Calculated properties

We ran HISS on Al on Ga's site with added H near the interface of amorphous SiO2 on β-Ga2O3(-201) (2.5 Å into the β-Ga2O3 from interface 1) (remark: one site in one model; involves a charge at which the stack's own anions bond to each other; its depth differs with its charge; the same calculation in HSE06 missed its lab check) and found that its charge transition level (CTL) +3/+1 with the β-Ga2O3 VBM set to zero is 1.47 eV.
We ran HISS on V_O near the a-Al2O3/β-Ga2O3(-201) interface (d_int = 1.4 Å (in a-Al2O3, from interface #1)) (remark: one site in one model; a metastable level in HSE06; a lower structure may be missing; the same calculation in HSE06 missed its lab check) and found that its charge transition level (CTL) +2/+1 with the β-Ga2O3 VBM set to zero is 4.93 eV.